Relaxed structures from a DFT study of the O vacancy at the threading mixed (a+c) dislocation in ZnO (P63mc)

They can include metastable forms and reference structures, such as a clean host or a free molecule. Learned potentials proposed many of the starting structures, and made any amorphous part.

The defect in the dipole's cell (O335Zn336, charge +2), relaxed in r2SCAN:
671
Lattice="19.4025 -19.5811 2.2742 19.1206 19.5811 -3.3933 0 0 10.4225" pbc="T T T"
O 25.101 9.31 -2.076
O 21.911 9.298 -1.952
O 17.096 12.113 -2.026
O 23.556 12.123 -1.984
O 15.582 15.01 -1.975
O 20.344 12.107 -1.935
O 18.877 14.924 -1.835
O 22.123 14.928 -1.827
Zn 28.377 7.555 -1.655
Zn 13.819 10.273 -1.677
Zn 26.735 10.27 -1.573
O 17.631 17.738 -1.619
O 20.852 17.718 -1.62
Zn 29.894 5.024 -1.451
Zn 15.461 13.068 -1.482
Zn 25.179 7.491 -1.371
Zn 17.027 10.208 -1.441
Zn 23.525 10.261 -1.373
Zn 25.181 13.066 -1.399
Zn 26.904 4.746 -1.265
Zn 18.705 7.416 -1.319
Zn 21.97 7.456 -1.267
Zn 20.287 10.227 -1.333
Zn 18.715 13.016 -1.312
Zn 21.961 13.04 -1.287
Zn 17.247 15.826 -1.194
Zn 20.529 4.667 -1.103
Zn 23.76 4.683 -1.113
Zn 20.512 15.823 -1.138
Zn 35.716 0.898 -0.984
Zn 32.512 1.264 -0.986
Zn 28.892 2.097 -0.954
Zn 25.737 1.914 -0.858
Zn 19.27 18.62 -0.901
Zn 19.353 1.906 -0.832
Zn 22.549 1.903 -0.823
Zn 30.629 -0.527 -0.742
O 32.743 4.655 -0.729
O 11.643 1.892 -0.556
Zn 24.515 -0.894 -0.511
Zn 27.677 -0.839 -0.513
Zn 34.54 3.714 -0.431
O 7.203 4.704 -0.31
Zn 26.573 -3.679 -0.173
Zn 13.003 0.567 -0.246
O 31.696 -4.407 -0.132
O 10.544 4.624 -0.149
O 9.024 7.472 -0.106
Zn 29.864 -3.581 0.025
Zn 3.629 0.92 0.009
Zn 6.833 0.938 -0.01
Zn 10.017 0.885 -0.023
O 10.696 10.311 0.039
Zn 28.376 -6.452 0.141
Zn 17.031 -3.732 0.138
O 12.308 7.381 0.148
Zn 5.569 3.733 0.222
Zn 8.824 3.716 0.283
O 13.959 4.402 0.331
O 28.353 7.483 0.311
O 13.871 10.302 0.319
O 30.059 4.697 0.391
Zn 7.356 6.536 0.413
O 26.691 10.275 0.395
Zn 31.615 -6.353 0.458
Zn 12.122 3.574 0.492
O 15.479 7.358 0.468
O 17.06 10.231 0.548
O 15.501 13.116 0.508
O 12.359 -4.692 0.645
Zn 10.593 6.463 0.582
O 25.166 7.474 0.597
O 20.29 10.241 0.648
O 23.502 10.276 0.601
O 25.128 13.107 0.575
Zn 15.581 -6.538 0.688
O 33.829 -1.72 0.707
Zn 31.685 3.64 0.689
O 26.926 4.697 0.7
O 18.733 7.403 0.668
O 21.975 7.443 0.71
O 18.719 13.056 0.671
O 21.934 13.079 0.69
O 10.748 -7.462 0.822
O 17.257 4.547 0.762
Zn 12.234 9.267 0.776
O 17.255 15.89 0.795
O 20.483 15.882 0.845
Zn 33.32 -3.683 0.882
O 32.396 1.68 0.937
O 20.551 4.623 0.882
O 23.779 4.647 0.863
Zn 13.829 6.32 0.916
Zn 30.021 6.638 0.864
Zn 28.357 9.375 0.879
Zn 13.802 12.181 0.948
Zn 14.022 -9.301 0.973
O 35.659 1.032 1.011
O 28.928 1.97 1.013
Zn 14.055 -3.855 1.05
O 25.778 1.863 1.12
Zn 15.405 9.256 1.055
O 19.222 18.685 1.076
O 7.593 -7.467 1.203
Zn 12.428 -6.548 1.232
O 9.29 -4.678 1.209
O 30.639 -0.59 1.219
O 16.165 1.712 1.162
O 19.377 1.832 1.153
O 22.583 1.851 1.159
Zn 17.084 6.468 1.24
Zn 26.808 6.6 1.176
Zn 18.662 9.294 1.241
Zn 25.136 9.353 1.167
Zn 17.07 12.096 1.192
Zn 15.569 14.938 1.23
Zn 15.584 3.621 1.337
Zn 21.917 9.326 1.282
Zn 20.336 12.101 1.295
Zn 23.566 12.131 1.254
Zn 35.513 -0.905 1.423
Zn 28.526 3.847 1.369
Zn 20.358 6.526 1.376
Zn 23.599 6.545 1.356
Zn 18.872 14.883 1.387
Zn 22.116 14.906 1.405
Zn 10.826 -9.291 1.453
O 6.191 -4.636 1.465
O 11.312 -1.935 1.501
O 14.901 -1.409 1.523
O 18.117 -1.023 1.543
O 21.348 -0.96 1.488
O 24.559 -0.952 1.47
O 27.722 -0.924 1.461
Zn 18.906 3.728 1.545
Zn 25.387 3.755 1.536
O 34.474 3.921 1.508
O 8.149 -1.817 1.641
Zn 32.471 -0.773 1.629
Zn 22.172 3.743 1.591
Zn 17.645 17.654 1.613
Zn 20.845 17.674 1.609
Zn 9.245 -6.553 1.718
O 4.946 -1.833 1.735
O 12.964 0.595 1.711
Zn 10.941 -3.823 1.758
O 23.361 -3.749 1.773
O 26.628 -3.745 1.819
Zn 27.394 0.986 1.826
Zn 30.58 1.354 1.838
Zn 34.155 2.003 1.83
O 23.327 -14.887 1.94
O 20.139 -3.758 1.85
Zn 17.819 0.905 1.91
Zn 20.986 0.946 1.892
Zn 24.184 0.948 1.876
O 10.037 0.961 1.95
O 20.09 -14.897 2.028
O 21.905 -6.547 2.021
O 25.15 -6.538 1.993
O 29.956 -3.651 2.031
O 3.64 0.963 1.992
O 6.857 0.988 1.97
O 21.88 -12.121 2.1
O 25.134 -12.102 2.063
O 23.564 -9.329 2.084
O 26.831 -9.306 2.124
O 28.423 -6.484 2.129
O 16.968 -3.883 2.099
Zn 7.812 -3.704 2.082
Zn 14.848 0.625 2.078
O 20.332 -9.347 2.203
O 18.692 -6.595 2.223
Zn 4.621 -3.72 2.22
Zn 22.956 -1.855 2.204
Zn 26.148 -1.856 2.213
Zn 29.349 -1.767 2.179
O 5.591 3.78 2.207
Zn 19.819 -18.69 2.334
O 16.902 -14.843 2.251
O 18.663 -12.103 2.287
Zn 19.76 -1.858 2.259
Zn 13.023 -1.427 2.322
Zn 9.807 -0.962 2.329
O 8.867 3.784 2.273
Zn 16.574 -1.973 2.356
Zn 6.571 -0.915 2.412
O 7.377 6.577 2.395
Zn 21.742 -15.88 2.53
O 17.101 -9.346 2.496
O 31.678 -6.334 2.46
Zn 21.767 -4.647 2.514
Zn 24.983 -4.638 2.486
Zn 3.353 -0.937 2.462
O 12.207 3.679 2.496
Zn 28.271 -4.573 2.61
O 31.498 3.663 2.641
O 10.635 6.504 2.569
Zn 18.546 -15.903 2.666
Zn 23.524 -13.06 2.66
O 15.438 -12.118 2.665
Zn 25.196 -10.242 2.715
Zn 23.536 -7.448 2.662
Zn 26.774 -7.419 2.7
O 15.492 -6.549 2.653
Zn 18.631 -4.692 2.698
Zn 11.722 1.746 2.663
Zn 2.045 1.85 2.719
Zn 5.261 1.883 2.684
Zn 8.476 1.878 2.693
Zn 33.093 4.758 2.688
Zn 20.31 -13.078 2.767
Zn 21.978 -10.269 2.761
Zn 28.436 -10.238 2.817
Zn 20.351 -7.472 2.786
O 29.907 6.527 2.806
O 12.277 9.277 2.772
O 28.279 9.31 2.845
O 13.919 -9.308 2.936
Zn 30.027 -7.376 2.902
O 13.854 -3.666 2.916
O 33.387 -3.559 2.886
Zn 7.225 4.672 2.914
O 13.885 6.322 2.92
O 13.857 12.186 2.95
Zn 17.138 -13.044 3.045
Zn 18.779 -10.258 2.966
Zn 31.581 -4.435 3.048
Zn 17.165 -7.471 3.091
Zn 10.527 4.578 3.062
O 26.738 6.525 3.145
Zn 9 7.461 3.113
O 15.448 9.243 3.052
O 25.097 9.312 3.136
O 12.305 -12.066 3.2
O 12.333 -6.503 3.201
Zn 15.505 -4.659 3.196
O 17.122 6.431 3.231
O 18.684 9.276 3.226
O 17.103 12.102 3.185
O 23.556 12.124 3.227
O 15.607 14.977 3.234
Zn 15.585 -10.259 3.335
O 15.652 3.547 3.343
O 28.449 3.76 3.333
O 23.567 6.487 3.331
O 21.91 9.299 3.259
Zn 10.65 10.303 3.254
O 20.347 12.105 3.276
O 10.744 -9.286 3.418
O 35.459 -0.857 3.391
O 20.361 6.481 3.357
Zn 12.242 7.363 3.356
O 18.884 14.92 3.376
O 22.126 14.927 3.384
Zn 13.949 -13.082 3.499
O 18.922 3.664 3.536
O 25.34 3.674 3.513
Zn 13.842 4.398 3.511
Zn 30.14 4.725 3.51
Zn 13.818 10.267 3.534
Zn 14.008 -7.452 3.57
O 32.475 -0.533 3.553
O 22.152 3.673 3.574
Zn 28.379 7.51 3.567
Zn 26.74 10.258 3.637
O 17.63 17.731 3.598
O 20.853 17.717 3.592
O 9.164 -6.502 3.685
O 10.799 -3.699 3.721
Zn 15.418 7.344 3.68
Zn 15.467 13.045 3.734
Zn 12.424 -10.203 3.823
O 27.34 0.899 3.81
O 30.512 1.233 3.788
O 34.179 2.105 3.809
Zn 25.172 7.493 3.841
Zn 17.029 10.2 3.772
Zn 23.523 10.263 3.839
Zn 25.184 13.062 3.812
Zn 12.509 -4.662 3.889
Zn 33.84 -1.869 3.879
O 17.784 0.836 3.886
O 20.953 0.871 3.872
O 24.14 0.868 3.856
Zn 18.703 7.414 3.893
Zn 21.964 7.458 3.944
Zn 20.286 10.227 3.879
Zn 18.717 13.013 3.898
Zn 21.962 13.04 3.924
O 14.771 0.573 4.036
Zn 17.216 4.6 3.97
Zn 26.903 4.766 3.97
Zn 17.254 15.817 4.02
Zn 10.844 -7.434 4.07
O 7.724 -3.631 4.053
Zn 20.525 4.667 4.109
Zn 23.751 4.688 4.1
Zn 20.515 15.822 4.074
O 4.564 -3.66 4.197
O 19.72 -1.927 4.237
O 22.924 -1.92 4.184
O 26.132 -1.922 4.194
O 29.314 -1.902 4.181
Zn 35.708 0.902 4.228
Zn 32.433 1.399 4.179
O 19.804 -18.631 4.318
O 16.585 -2.093 4.332
O 12.948 -1.311 4.283
O 9.721 -0.875 4.315
Zn 25.727 1.915 4.344
Zn 28.837 2.079 4.268
Zn 19.269 18.614 4.311
Zn 7.638 -7.457 4.449
O 3.295 -0.874 4.441
O 6.498 -0.843 4.392
Zn 30.705 -0.633 4.439
Zn 16.146 1.851 4.37
Zn 19.352 1.906 4.379
Zn 22.545 1.904 4.388
O 21.747 -15.837 4.509
Zn 9.324 -4.708 4.458
O 21.713 -4.688 4.489
O 24.962 -4.673 4.47
O 18.533 -15.838 4.637
O 23.524 -13.025 4.638
O 23.513 -7.455 4.639
O 28.285 -4.617 4.609
O 33.048 4.888 4.642
O 20.289 -13.042 4.74
O 21.951 -10.252 4.734
O 25.198 -10.223 4.695
O 26.787 -7.423 4.686
Zn 6.191 -4.656 4.705
O 18.54 -4.745 4.664
Zn 11.237 -2.065 4.745
Zn 21.324 -0.889 4.714
Zn 24.52 -0.893 4.699
Zn 27.692 -0.852 4.691
O 1.993 1.905 4.699
O 5.215 1.937 4.664
O 8.439 1.944 4.673
O 11.646 1.891 4.655
O 28.466 -10.218 4.805
O 20.291 -7.481 4.755
Zn 14.88 -1.305 4.761
Zn 18.104 -0.908 4.763
Zn 34.664 3.782 4.773
O 18.727 -10.243 4.933
O 30.081 -7.371 4.903
Zn 8.117 -1.869 4.873
O 7.21 4.704 4.901
O 17.096 -12.989 5.004
Zn 23.333 -3.69 5
Zn 26.572 -3.688 5.038
Zn 4.926 -1.87 4.965
Zn 13.007 0.567 4.97
Zn 18.237 -17.735 5.09
O 17.076 -7.491 5.056
O 31.69 -4.427 5.076
Zn 20.14 -3.673 5.082
O 10.547 4.624 5.063
O 9.027 7.473 5.106
Zn 23.379 -14.918 5.171
Zn 25.128 -6.497 5.223
O 15.351 -4.761 5.152
Zn 29.856 -3.608 5.241
Zn 3.633 0.915 5.221
Zn 6.836 0.935 5.201
Zn 10.02 0.884 5.188
Zn 20.184 -14.93 5.262
Zn 21.932 -12.121 5.338
Zn 25.147 -12.106 5.293
O 15.515 -10.237 5.297
Zn 23.576 -9.304 5.319
Zn 21.914 -6.492 5.257
Zn 17.032 -3.735 5.347
O 10.698 10.312 5.251
Zn 20.384 -9.312 5.444
Zn 26.81 -9.294 5.35
Zn 28.373 -6.465 5.353
Zn 5.58 3.73 5.434
O 12.31 7.382 5.359
Zn 17.061 -14.875 5.484
O 13.9 -12.993 5.46
Zn 18.769 -12.099 5.537
O 13.897 -7.497 5.533
Zn 18.74 -6.523 5.464
Zn 8.829 3.714 5.495
Zn 31.806 3.743 5.533
O 13.96 4.404 5.542
O 28.357 7.486 5.533
O 13.872 10.302 5.53
O 30.162 4.667 5.573
Zn 7.361 6.535 5.625
O 26.693 10.275 5.607
Zn 17.198 -9.317 5.735
Zn 31.612 -6.37 5.67
Zn 12.124 3.573 5.705
O 15.48 7.36 5.679
O 15.498 13.121 5.725
O 12.328 -10.251 5.787
Zn 10.595 6.463 5.793
O 25.172 7.472 5.812
O 17.06 10.233 5.761
O 23.503 10.276 5.814
O 25.127 13.108 5.786
Zn 15.597 -12.085 5.885
Zn 15.586 -6.561 5.901
O 12.34 -4.719 5.851
O 33.832 -1.774 5.871
O 26.955 4.7 5.938
Zn 30.043 6.604 5.938
O 18.734 7.406 5.88
O 21.977 7.444 5.922
O 20.291 10.242 5.859
O 18.718 13.058 5.882
O 21.933 13.08 5.902
O 10.743 -7.485 6.034
O 17.259 4.551 5.973
Zn 12.235 9.267 5.988
O 17.25 15.889 6.009
Zn 33.338 -3.74 6.052
O 20.553 4.626 6.094
O 23.784 4.649 6.076
Zn 13.83 6.321 6.128
Zn 28.364 9.377 6.081
O 20.48 15.884 6.057
Zn 14.019 -9.322 6.179
Zn 14.045 -3.915 6.247
O 35.641 1.005 6.221
O 28.907 1.963 6.235
O 32.285 1.998 6.168
Zn 13.801 12.18 6.162
O 25.769 1.862 6.324
Zn 15.406 9.257 6.268
O 19.217 18.69 6.288
O 7.593 -7.476 6.415
Zn 12.422 -6.572 6.445
O 9.289 -4.685 6.421
O 30.695 -0.653 6.416
O 16.164 1.72 6.371
O 19.377 1.836 6.365
O 22.581 1.854 6.37
Zn 26.818 6.604 6.394
Zn 25.138 9.353 6.376
Zn 17.068 12.099 6.405
Zn 15.556 14.946 6.443
Zn 12.468 -12.058 6.462
Zn 15.585 3.626 6.547
Zn 28.596 3.866 6.529
Zn 17.085 6.471 6.452
Zn 18.662 9.296 6.454
Zn 21.917 9.327 6.494
Zn 20.335 12.102 6.506
Zn 23.566 12.132 6.465
Zn 35.489 -0.934 6.624
Zn 20.359 6.528 6.588
Zn 23.601 6.546 6.567
Zn 18.869 14.883 6.6
Zn 22.113 14.908 6.616
Zn 10.824 -9.321 6.658
O 6.192 -4.639 6.677
O 11.317 -1.943 6.713
O 14.917 -1.375 6.742
O 21.353 -0.954 6.698
O 24.562 -0.948 6.681
O 27.731 -0.915 6.671
Zn 25.398 3.755 6.732
O 18.127 -1.014 6.752
Zn 18.907 3.732 6.757
Zn 22.175 3.746 6.802
O 34.534 3.885 6.757
Zn 17.643 17.656 6.819
Zn 20.841 17.678 6.82
Zn 9.247 -6.563 6.927
O 4.947 -1.834 6.946
O 8.152 -1.82 6.853
Zn 32.444 -1.095 6.936
O 12.961 0.594 6.925
Zn 30.566 1.258 6.939
Zn 10.94 -3.831 6.973
O 23.367 -3.745 6.985
O 26.634 -3.742 7.031
Zn 27.377 0.992 7.044
Zn 34.133 1.975 6.986
O 18.184 -17.675 7.069
O 23.344 -14.886 7.149
O 20.147 -3.748 7.06
Zn 17.817 0.911 7.119
Zn 20.984 0.949 7.103
Zn 24.18 0.95 7.087
O 20.135 -14.891 7.234
O 21.913 -6.54 7.232
O 25.155 -6.535 7.205
O 29.959 -3.652 7.247
O 3.64 0.96 7.203
O 6.858 0.987 7.181
O 10.036 0.959 7.16
O 21.897 -12.115 7.311
O 25.142 -12.1 7.274
O 23.572 -9.325 7.296
O 26.834 -9.305 7.335
O 28.426 -6.484 7.341
O 16.974 -3.869 7.309
Zn 7.814 -3.707 7.293
Zn 14.845 0.636 7.291
O 20.349 -9.333 7.413
O 18.706 -6.574 7.431
Zn 4.623 -3.722 7.431
Zn 22.959 -1.853 7.413
Zn 26.151 -1.853 7.416
Zn 29.334 -1.778 7.392
O 5.595 3.779 7.419
Zn 19.822 -18.698 7.544
O 17.015 -14.813 7.451
O 18.703 -12.08 7.503
Zn 19.765 -1.851 7.47
Zn 13.039 -1.445 7.528
Zn 9.813 -0.965 7.538
O 8.868 3.784 7.485
Zn 16.582 -1.96 7.563
Zn 6.574 -0.917 7.623
O 7.378 6.578 7.607
Zn 21.768 -15.885 7.74
O 17.136 -9.298 7.701
O 31.68 -6.333 7.673
Zn 21.771 -4.641 7.725
Zn 24.986 -4.635 7.698
Zn 3.354 -0.939 7.674
O 12.208 3.679 7.708
Zn 28.271 -4.576 7.824
O 10.636 6.505 7.781
Zn 18.605 -15.909 7.866
Zn 23.535 -13.061 7.872
O 15.524 -12.019 7.852
Zn 25.2 -10.241 7.927
Zn 23.54 -7.445 7.873
Zn 26.775 -7.419 7.913
O 15.498 -6.523 7.866
Zn 18.638 -4.675 7.908
Zn 11.721 1.745 7.874
Zn 2.042 1.845 7.929
Zn 5.261 1.881 7.895
Zn 8.477 1.876 7.904
Zn 33.33 4.83 7.879
O 29.911 6.562 7.918
Zn 20.331 -13.077 7.98
Zn 21.986 -10.266 7.972
Zn 28.439 -10.238 8.029
Zn 20.358 -7.461 7.997
O 12.277 9.281 7.984
O 13.931 -9.276 8.144
Zn 30.028 -7.376 8.117
O 13.847 -3.65 8.1
O 33.379 -3.54 8.071
Zn 7.227 4.673 8.126
O 13.886 6.324 8.132
O 28.283 9.339 8.051
Zn 17.169 -13.015 8.244
Zn 18.794 -10.238 8.176
O 13.855 12.193 8.162
Zn 17.179 -7.433 8.305
Zn 31.587 -4.437 8.265
Zn 10.528 4.579 8.274
Zn 9.001 7.463 8.325
O 15.447 9.246 8.264
O 12.351 -12.009 8.42
O 12.332 -6.486 8.413
Zn 15.509 -4.629 8.406
O 17.124 6.433 8.442
O 26.76 6.525 8.366
O 18.682 9.279 8.438
Zn 15.62 -10.184 8.543
O 28.522 3.782 8.502
O 23.575 6.484 8.543
Zn 10.651 10.309 8.465
O 10.738 -9.266 8.624
O 35.442 -0.866 8.599
O 15.654 3.55 8.555
O 20.363 6.482 8.569
Zn 12.243 7.366 8.567
O 18.924 3.665 8.748
O 25.35 3.666 8.713
Zn 13.843 4.399 8.723
Zn 14.052 -12.892 8.752
Zn 14.014 -7.423 8.779
O 32.416 -0.637 8.797
O 22.157 3.673 8.786
O 9.158 -6.496 8.894
O 10.8 -3.697 8.936
O 30.603 1.357 8.898
Zn 15.419 7.347 8.891
Zn 12.428 -10.152 9.034
O 27.376 0.928 9.03
O 34.177 2.06 8.955
Zn 12.518 -4.645 9.106
O 17.785 0.838 9.097
O 20.956 0.872 9.083
O 24.151 0.872 9.069
Zn 33.862 -1.889 9.158
Zn 17.218 4.602 9.182
Zn 10.842 -7.418 9.28
O 7.721 -3.629 9.264
O 14.769 0.582 9.252
O 4.562 -3.659 9.409
O 19.718 -1.928 9.449
O 22.922 -1.92 9.394
O 26.13 -1.914 9.398
O 29.309 -1.865 9.385
O 19.8 -18.638 9.528
O 16.586 -2.091 9.541
O 12.95 -1.311 9.492
O 9.719 -0.873 9.524
O 6.496 -0.841 9.603
Zn 16.148 1.854 9.582
O 21.756 -15.842 9.721
Zn 7.637 -7.457 9.658
Zn 9.322 -4.704 9.669
O 21.712 -4.689 9.701
O 24.964 -4.669 9.682
O 3.292 -0.871 9.653
O 18.555 -15.857 9.846
O 28.292 -4.6 9.821
O 23.524 -13.026 9.851
O 21.949 -10.252 9.947
O 25.199 -10.22 9.908
O 23.513 -7.453 9.851
O 26.791 -7.417 9.899
Zn 6.19 -4.654 9.916
O 18.536 -4.745 9.876
Zn 21.322 -0.889 9.927
O 1.99 1.909 9.908
O 5.212 1.94 9.874
O 8.437 1.945 9.884
O 20.287 -13.048 9.956
O 28.468 -10.214 10.017
O 20.287 -7.482 9.967
Zn 11.237 -2.059 9.954
Zn 14.882 -1.298 9.964
Zn 18.104 -0.906 9.976
O 18.719 -10.243 10.147
O 30.084 -7.363 10.116
Zn 8.115 -1.866 10.083
O 17.083 -12.999 10.218
Zn 23.332 -3.69 10.212
Zn 4.924 -1.868 10.176
Zn 18.227 -17.752 10.296
O 17.068 -7.485 10.272
Zn 20.139 -3.674 10.294
Zn 23.384 -14.919 10.385
Zn 25.129 -6.493 10.434
O 15.337 -4.738 10.362
Zn 20.2 -14.937 10.479
Zn 21.931 -12.122 10.55
Zn 25.148 -12.104 10.505
O 15.511 -10.234 10.512
Zn 23.575 -9.303 10.53
Zn 21.912 -6.493 10.468
Zn 26.812 -9.289 10.561
Zn 17.13 -14.88 10.715
O 13.894 -12.975 10.717
Zn 18.765 -12.1 10.742
Zn 20.381 -9.313 10.656
O 13.897 -7.483 10.742
Zn 18.738 -6.522 10.68
O 12.326 -10.219 10.998
Zn 17.198 -9.307 10.953
Zn 15.625 -12.058 11.13
Zn 12.45 -12.016 11.667
O 18.18 -17.673 12.273
